Computed values

HfW<sub>2</sub>N (space group No. 129) | DFT-PBEsol | average volume per atom: 13.7 A^3/atom